Simulation summary

With LDA, we obtain for nitrogen replacing oxygen (4-fold site) in tetragonal Sr₂HfRuO₆ in #87 (16.7% N-doped) a density of states N(E) averaged over approximately EF ± 0.4 eV of 0.500 states/eV per atom, a near-EF spin polarization of 0.85 %, a cell spin magnetic moment of 0.153 μB and a max. atomic spin moment ms of 0.058 μB. Calculations on a (10-10)-oriented surface of wurtzite Si₀.₅Ge₀.₅ (H-terminated 10.3 Å slab) with SevenNet-0 (machine-learned potential) yield a surface energy referenced to the bulk and molecular H₂ of 0.122 J m-2. With LDA, we obtain for a neutral hydrogen interstitial defect in trigonal Na₃Cl₂I in #164 (24-atom supercell, +2.4% in-plane biaxial strain, (0001)-oriented in the ordered crystal's frame, pure-element reservoirs) (remark: doubtful: it includes the strain energy of another functional's geometry) a ΔEf of 2.0 eV. With PBE, we obtain for a (0001)-oriented surface of h-magnesium oxide in #194 (10.6 Å thick layer) a VBM depth below vacuum of 5.5 eV. In the lab, MgO (Fm-3m) shows an ionisation energy of 6.7 eV (MIES). With vdW-DF-C09, we obtain for hexagonal Ba₃GaN₃ in #176 a theoretical energy gap of 0.4 eV. Calculations on a sheet of monoclinic ordered W₀.₅Mo₀.₅Te₂ in #12 (1 ML) with rev-vdW-DF2 yield a VBM depth below vacuum of 5.0 eV. With PBE, we obtain for the (110) surface of half-Heusler ZrNiSn in F-43m (10.7 Å film) a work function φ of 4.0 eV. Calculations on cubic Mn₃InC in #221 with PBEsol yield a K0 of 213 GPa. With WC, we obtain for the (110) surface of TiFe in Pm-3m (16.5 Å film) a work function φ of 4.5 eV. With PBE, we obtain for Mg2CdZnO4 in Cm a unit-cell edge length a of 12.26 Å, a b of 3.367 Å, a unit-cell parameter c of 5.864 Å, a crystal density of 4.521 g/cm^3, a mean nearest-neighbor separation of 2.021 Å and a β (conventional cell) of 118.2 °. Calculations on a sheet of LaGaTe3 in P3m1 (1 layer) with r²SCAN (remark: doubtful) yield a work function φ of 4.7 eV. With SevenNet-l3i5 (machine-learned potential), we obtain for cubic Ta₆HgSn in #200 a GH of 35.46 GPa, an E_Hill of 100.0 GPa, a C11 of 290.2 GPa, a C12 of 133.2 GPa, a C44 of 19.46 GPa and a Γ-point frequency of the computational cell's topmost phonon branch of 176.0 cm-1.